We ran HSE06 on BeIr5Mg2B2 (P4/mbm, #127) (r2SCAN structure) and found that its average carrier speed at the Fermi level is 8.41 ×10⁵ m/s.
We ran r²SCAN+rVV10 on bis(ethylcyclopentadienyl)ruthenium adsorbed on a full inhibitor layer of acetic acid (bound by AcOH + OH* → C2H3O2* + H2O; 0.7 per nm²) on methylated a-SiO2 (SiOCH model) with 2.8 Si-CH3 and 1.4 OH per nm² (1.45 nm² cell) (remark: one patch of a glass that a learned potential made; the slab may have a lower form) and found that its d(H_ads–O_surf), shortest is 2.48 Å, its z-position of the precursor Ru relative to the top heavy atom of the undisturbed layer is 1.3 Å and its Bader charge of the adsorbate is 0.02 e.
When the etch step (*Si)GeBr3 + H(g) → *Si• + GeHBr3(g) (H• breaking the last Ge-Si back bond, from the Ge side) on Si(111) with one H on each top Si atom (1.15 nm² cell) is calculated with HSE06-D3(BJ)//r²SCAN+rVV10 with a CCSD(T) cluster correction (remark: this method missed its lab check on barriers; its electronic state is in doubt; semilocal DFT tends to lower or remove radicals' barriers; the saddle covers only a later part of the step), the overall barrier including desorption (largest rise from any state to a later one) is 0.51 eV.
When an iron interstitial defect in t-ZrO2 is calculated with r²SCAN with HSE06 band edges (remark: a lower state may be missing; less sure for a partly filled d or f shell; an unsure finite-size correction; the host's gap may be too narrow), the (6+/4+) transition level above the valence band is 1.65 eV and the (6+/4+) transition level below the conduction band is 4.05 eV.
We ran r²SCAN+rVV10 on rev-vdW-DF2 geometries on an ordered monolayer of the carboxylic acid C13H26O2 (R-COOH → RCOO* + ½ H2, R = dodecyl) on clean Au(111) (5.49 molecules per nm², 2 per cell) (remark: not checked against measurements; without the herringbone reconstruction) and found that its reaction energy per molecule relative to the uncoated surface and gas-phase molecules (negative = favorable) is -0.87 eV and its work function Φ of the uncoated substrate is 5.28 eV.
When the reaction Si-F + H2O → Si-OH + HF of one molecule with one Si-F bond in fluorosilicate glass (SiOF) with 7% F (modelled as Si36F8O68) (lowest found in a search over such bonds) is calculated with r²SCAN on r²SCAN+rVV10 geometries (remark: the same calculation in r2SCAN+rVV10 missed its lab check on reaction energies; the glass is a bond-switching model), the reaction energy (relative to the gas-phase molecule and pristine glass, by-product in the gas phase, negative if exothermic) is 0.29 eV.
We ran rev-vdW-DF2//r²SCAN+rVV10 on the reaction Ti(CH3)* + F* + Al(CH3)3(g) → Ti(CH3)2* + AlF(CH3)2(g) at a top Ti atom (originally bonded to 4 O and 2 F) on fluorinated anatase TiO2(101), with 10.3 F per nm² (1.16 nm² cell) (remark: not checked against measurements; a state may be metastable) and found that its reaction energy of ligand uptake is 0.40 eV.
We ran r²SCAN+rVV10 on Ga2S3 (monolayer, structure type α-In2Se3) (at -2% biaxial strain, uniform polarization reversal at fixed lattice, starting with the fourfold metal below and sixfold above, s is the path length over all atoms) (remark: not checked against measurements) and found that its height of the middle anion above the metals' mean at s = 1.92 Å is 0.00 Å.